Ga2Al4N3As3 (P3m1), Te substituting for As (next to 1 Al and 3 Ga), 1 in 9 by hybrid DFT (HSE06) (remark: doubtful: it includes the strain energy of another functional's geometry) => substitution energy 1.52 eV